{"compound": "Zr2MoSi2", "space_group": "P4/mbm", "method": "DFT (PBEsol)", "E_f [eV per atom]": -0.9}
{"compound": "BaMgAu2Zn", "space_group": "C2", "method": "PET-OMat-S (machine-learned potential)", "E_f [eV per atom]": -0.6}
{"compound": "tetragonal RuTi₇", "space_group": "I4/mmm, #139", "method": "DFT (PBEsol)", "E_f [eV per atom]": -0.1}
{"compound": "rhombohedral TaSe₂ (tantalum diselenide)", "space_group": "R3̄m, #166", "method": "rVV10", "E_f [eV per atom]": -0.7}
{"compound": "tetragonal ordered Hf₀.₅Zr₀.₅CoAuZn", "space_group": "P4̄m2, #115", "method": "SevenNet-l3i5 (machine-learned potential)", "E_f [eV per atom]": -0.3}
{"compound": "orthorhombic AlCuZr", "space_group": "Imma, #74", "method": "DFT-LDA", "remark": "doubtful: it includes the strain energy of another functional's geometry", "E_f [eV per atom]": -0.4}
{"compound": "Cs2N2F", "space_group": "C2/m", "method": "AM05", "E_f [eV per atom]": -1.4}
{"compound": "orthorhombic BaCaHgP₂", "space_group": "Cmc2₁, #36", "method": "AM05", "remark": "doubtful: it includes the strain energy of another functional's geometry", "E_f [eV per atom]": -0.9}
{"compound": "orthorhombic Al₃CoTi₂", "space_group": "Cmmm, #65", "method": "MACE-MPA-0 (machine-learned potential)", "E_f [eV per atom]": -0.4}
{"compound": "tetragonal CuMg₂Zr", "space_group": "I4/mmm, #139", "method": "PET-OMat-S (machine-learned potential)", "E_f [eV per atom]": -0.1}
{"compound": "hexagonal CaGeZn", "space_group": "P6₃/mmc, #194", "method": "PET-OMAD-S (machine-learned potential)", "E_f [eV per atom]": -0.6}
{"compound": "HgBe4SSe4", "space_group": "R3m", "method": "HSE06 hybrid DFT", "E_f [eV per atom]": -0.8}